Computed values

Task: estimate the r2SCAN meta-GGA result for the Ti-Ta-Nb compound Ti5Ta5Nb2 (P-1, no. 2).
Answer: Nb-site V_zz -2.62 ×10²¹ V/m², asymmetry parameter of the electric field gradient at Nb 0.93, Nb NQCC (absolute value) 20.3 MHz and highest ν_NQR(Nb) 3.13 MHz

Q: What does r2SCAN+rVV10 give for AlTa2Te4 (aluminum tantalum telluride) (P2_1/c, no. 14)?
A: The Al-site V_zz is -4.34 ×10²¹ V/m², the asymmetry parameter of the electric field gradient at Al is 0.61, the Al NQCC (absolute value) is 15.4 MHz and the highest ν_NQR(Al) is 4.34 MHz.

Q: What does r2SCAN meta-GGA give for Hf2Rh5P (hafnium rhodium phosphide) (Pbam, no. 55)?
A: The Hf-site V_zz is -8.18 ×10²¹ V/m², the asymmetry parameter of the electric field gradient at Hf is 0.03, the Hf NQCC (absolute value) is 667 MHz, the highest ν_NQR(Hf) is 143 MHz, the P-site V_zz is 4.20 ×10²¹ V/m² and the asymmetry parameter of the electric field gradient at P is 0.30.

Q: What does r2SCAN+rVV10 give for CsCdSnCl5 (cesium cadmium tin chloride) (C2/c, no. 15)?
A: The Cs-site V_zz is 6.48 ×10²¹ V/m², the asymmetry parameter of the electric field gradient at Cs is 0.14, the Cs NQCC (absolute value) is 0.538 MHz, the highest ν_NQR(Cs) is 0.115 MHz, the Cd-site V_zz is -4.62 ×10²¹ V/m² and the asymmetry parameter of the electric field gradient at Cd is 0.66.

Q: What does r2SCAN+U give for VMoO5 (Cm)?
A: The V-site V_zz is 4.16 ×10²¹ V/m², the asymmetry parameter of the electric field gradient at V is 0.83, the V NQCC (absolute value) is 5.23 MHz, the highest ν_NQR(V) is 1.04 MHz, the Mo-site V_zz is 9.90 ×10²¹ V/m² and the asymmetry parameter of the electric field gradient at Mo is 0.87.

Task: estimate the r2SCAN meta-GGA result for Y5In2Si2 (yttrium indium silicide) (Cmce, no. 64).
Answer: In-site V_zz 13.1 ×10²¹ V/m², asymmetry parameter of the electric field gradient at In 0.48, In NQCC (absolute value) 245 MHz, highest ν_NQR(In) 40.1 MHz, Si-site V_zz 2.49 ×10²¹ V/m² and asymmetry parameter of the electric field gradient at Si 0.03

Task: estimate the r2SCAN meta-GGA result for PdAlF6 (palladium aluminum fluoride) (P-1, no. 2).
Answer: Al-site V_zz -2.25 ×10²¹ V/m², asymmetry parameter of the electric field gradient at Al 0.08, Al NQCC (absolute value) 7.99 MHz and highest ν_NQR(Al) 2.39 MHz

Task: estimate the r2SCAN meta-GGA result for Sc3CoAl3Ge2 (scandium cobalt aluminum germanide) (P-62m, no. 189).
Answer: Sc-site V_zz 0.98 ×10²¹ V/m², asymmetry parameter of the electric field gradient at Sc 0.84, Sc NQCC (absolute value) 5.24 MHz, highest ν_NQR(Sc) 1.04 MHz, Co-site V_zz 2.04 ×10²¹ V/m² and asymmetry parameter of the electric field gradient at Co 0.00